Computed values

According to r²SCAN with HSE06 band edges, Er/AlAs (110) (remark: this method failed a lab check: a barrier's change between two contacts on one III–V crystal; this method failed a lab check: a barrier's change between two nitrides or other such compounds on Si or Ge; 4f levels left out) has an electron Schottky barrier of 0.43 eV and a hole Schottky barrier of 1.57 eV.

At the DFT (r2SCAN) level, substitutional Sb on the As site at the TiN(001)/In0.5Ga0.5As(001) interface (impurity sheet density 1.44×10¹⁴ cm⁻²) (remark: an idealized interface; this method failed its lab check on Si and Ge) shows an energy change on moving the impurity from the main interface site to the As site in the bulk of In0.5Ga0.5As of 0.38 eV, an E(As site, 7th In0.5Ga0.5As atomic layer) − E(main interface site) of 0.33 eV, an energy to move the dopant from the main interface site to the As site in the third atomic layer of In0.5Ga0.5As of 0.07 eV and an impurity energy on the As sublattice in the first atomic plane of In0.5Ga0.5As, referenced to the principal interfacial site of 0.00 eV.

According to r²SCAN+rVV10, a film of cubic InAs (100) on tetragonal BaTiO3 (100) has a work of separation of 0.74 J/m², a shortest distance across the interface of 2.24 Å and an interface dipole of 0.46 eV.

According to r²SCAN+rVV10, a film of γ′-Cu3Al (001) on tetragonal Cu2HgGeS4 (110) has a shortest distance across the interface of 2.25 Å and an interface dipole of -1.19 eV.

At the r²SCAN+rVV10 level, a Nb (110)/MgAl2O4 (001) (spinel structure) stack (remark: this method failed a lab check: a work of adhesion's change between two substrates) shows a work of separation of 0.99 J/m², a work of adhesion (capped at twice the metal surface energy) of 0.99 J/m² and a wetting angle of 127 °.

At the DFT (r2SCAN) level, Sc3In/AlGaN2 (0001) shows an energy per unit interface area of -1.54 J/m².

At the r²SCAN+rVV10 level, P21/c NdCuS2(110) on R-3m SrCN2(01-12) shows a work of separation of 0.75 J/m², a shortest distance across the interface of 2.59 Å and an interface dipole of 0.98 eV.

At the DFT (r2SCAN) level, LaPt2/6H-SiC (0001) shows an energy per unit interface area of 1.12 J/m².

At the r²SCAN+rVV10 with HSE06 band edges level, rhombohedral InBO3 (10-14) on a cubic YN (100) substrate shows a VBM of the film relative to the substrate of -3.38 eV and a CBM of the film relative to the substrate of 0.32 eV.

At the r²SCAN with HSE06 band edges level, Yb3Ge5 on AlN(0001) (remark: this method failed its lab check) shows an electron Schottky barrier of 2.12 eV and a hole Schottky barrier of 3.49 eV.

At the r²SCAN+rVV10 with HSE06 band edges level, hexagonal LaZn5 (10-10)/cubic CsPbBr3 (100) (remark: this method failed a lab check: a barrier's change between two metals on one substrate) shows a hole Schottky barrier of 0.78 eV.

At the r²SCAN+rVV10 with HSE06 band edges level, R-3m LiPb(10-11) on P41212 SiO2(001) (remark: this method failed a lab check: a barrier's change between two metals on one substrate) shows an electron Schottky barrier of 1.75 eV and a hole Schottky barrier of 5.80 eV.